The recoil ejection of HfCl from the surface of chlorinated HfO2(-111) (monoclinic) with 2.3 terminal Cl and 6.9 bridging Cl per square nanometre (one trajectory at a recoil energy of 22.87 eV, collective outward-normal kick to HfCl including bridging ligands, 4 Hf-O, 2 Hf-Cl and 2 Cl-Hf surface bonds, Hf 2.16 Å below the highest atom, 1.31 nm² cell, 0 K, departing species defined as the kicked atoms and any ligands hanging on them, excluding any that split off) was studied in r2SCAN molecular dynamics (remark: may be off, as the trajectory didn't conserve energy well), where its rise of the leaving fragment at t = 113.14 fs equals 3.52 Å, its rise of the leaving fragment at t = 149.85 fs equals 4.00 Å, its rise of the leaving fragment at t = 191.74 fs equals 4.53 Å, its rise of the leaving fragment at t = 234.13 fs equals 5.01 Å, its rise of the leaving fragment at t = 273.16 fs equals 5.53 Å and its rise of the leaving fragment at t = 316.35 fs equals 6.01 Å.